| compound | space group | case | functional | remark | result |
|---|---|---|---|---|---|
| Si substituting for Mo at the coincidence interface of tetragonal MoSi2(110) with Ti(0001) | - | substituting on the most open Mo site, one antisite atom per 0.71 nm², matched at 4:9 surface cells, rotated by 0.1°, Ti strained by 2.8% and 2.5% | r²SCAN | not checked against measurements; an idealized interface, with no sites tried inside the Ti | segregation energy from a substitutional site in bulk MoSi2 (negative if bound) -4.97 eV |
| gaseous LaBr2⁺ | - | singlet, cation of: lanthanum dibromide | ωB97X-D3(BJ) | - | zero-point energy 0.039 eV |
| aqueous-phase Ga–O bond scission by HF2⁻ in the gallium silicate model cluster [Ga(OH)3-OSi(OH)3]⁻ | - | 3 extra explicit H2O, [etchant] = 1 M, incoming ligand coordinates to the metal first | LC-ωPBE-D3(BJ)/SMD//B3LYP-D4 | this method missed its lab check; continuum solvation is poor at so high a charge; the metal has fewer neighbors than in many solids, so may react far more easily than its film; the metal may hold too few waters; ωB97M-V's barriers on metals are below measured ones; forms with a further bridge, which can be much lower, were left out | Gibbs energy barrier at 25 °C (largest rise from the reactants or any minimum reached first) 44.9 kJ/mol; log10 of the Eyring rate per bond in s⁻¹ (25 °C, 1 mol/L of etchant) 4.9 |
| loss of OH⁺ from gaseous HfF(OH)2⁺ to leave neutral HfF(OH) | - | - | ωB97M-V//ωB97X-D3(BJ) | not checked against measurements | dissociation energy at 0 K 11.47 eV |
| CaPtIn2 | No. 63 | r2SCAN cell and atomic positions, with b > c > a | r²SCAN + spin-orbit coupling + Boltzmann transport with a constant mean free path | the same calculation in r2SCAN missed its lab check | ordinary weak-field Hall coefficient at 295 K (negative if electron-like) (field along a) 1.12 ×10⁻¹⁰ m³/C; ordinary weak-field Hall coefficient at 295 K (negative if electron-like) (field along b) 2.54 ×10⁻¹⁰ m³/C; ordinary weak-field Hall coefficient at 295 K (negative if electron-like) (field along c) -2.82 ×10⁻¹⁰ m³/C; ordinary weak-field Hall coefficient at 295 K (negative if electron-like) (averaged over directions) 0.282 ×10⁻¹⁰ m³/C |
| amorphous multicomponent oxide with In, Ga and Zn cations in a mole ratio of 10:1:1 | - | O atom (bonded to 3 In and 1 Ga; 3.49 Å from the defect) at interstitial H (charge +1; as a hydroxyl; nearest metals Zn at 2.2 Å, In at 2.6 Å, In at 2.7 Å, In at 2.8 Å and In at 2.9 Å) | r²SCAN | not checked against measurements; a learned potential made the glass; without the cell's charged background, about 0.2 eV higher per unit of positive charge; with the core hole its sign may differ | initial-state O 1s binding-energy shift (relative to its element's mean in the defect-free film) 0.80 eV; initial-state O 1s binding-energy shift (relative to the same atom without the defect) 0.12 eV |
| isolated slab with 8 metal-atom layers built from bulk P42/nmc ZrO2 in the (100) orientation | - | planes indexed in a 3.6 Å × 3.6 Å × 5.2 Å cell, no surface passivation, after in-plane cell relaxation, using pre-relaxation areas | r²SCAN+rVV10 | not checked against measurements; the film left that phase as it relaxed, and what it became depends on the search | effective coordination number in cation layer 1 (counted from the surface, mean of both faces) 5.9; effective coordination number in cation layer 2 (counted from the surface, mean of both faces) 6.7; effective coordination number in cation layer 3 (counted from the surface, mean of both faces) 6.6; effective coordination number in cation layer 4 (counted from the surface, mean of both faces) 6.6 |
| *SiH2Cl → *SiH2 + *Cl over Mo(111) | - | - | harmonic transition-state theory on RPBE//rev-vdW-DF2 | no saddle was found on the path | log10 of the backward rate constant in s⁻¹ (300 °C, per site at unit coverages) 6.9 |
| aqueous cleavage of the Si-F bond of Si(OH)3-F by HO2⁻ (keeping its O-O bond) | - | associative pathway, 3 additional explicit waters, etchant concentration 1 mol/L | PBE0-D3(BJ)/SMD//B3LYP-D4 | this method missed its lab check | Gibbs energy barrier at 25 °C (largest rise from the reactants or any minimum reached first) 39.3 kJ/mol; log10 of the Eyring rate per bond in s⁻¹ (25 °C, 1 mol/L of etchant) 5.9 |
| low-density amorphous InGaZnO4 (4.75 g/cm³) | - | O atom (bonded to 1 Ga and 2 Zn at 1.83 to 1.99 Å), defect-free, melt-quenched sample 8 | HSE06 on r²SCAN geometries | such values missed their lab check; a learned potential made the glass; the sign means little, as η is near 1 | quadrupole coupling C_Q of ¹⁷O 5.12 MHz |
| gaseous Zr(NH2)3(NMe2) | - | name: triamido(dimethylamido)zirconium | ωB97M-V//ωB97X-D3(BJ) | not checked against measurements; more diffuse functions might bind the anion more; the ion is at best metastable | adiabatic electron affinity -0.59 eV; anion vertical detachment energy 0.08 eV |
| diamond cubic Si | Fd-3m | interstitial C, charge -1, spin 1/2, about Cs symmetry, nucleus: C with 3 Si at 1.76 to 1.81 Å, part of the defect, 1.76 Å from the atom with the most spin | DD-PBE0 on HSE06 geometries | rough, as it's sensitive to the k-mesh | isotropic ¹³C hyperfine coupling a 4.35 MHz; axial ¹³C hyperfine coupling b (A∥ = a + 2b) 1.69 MHz |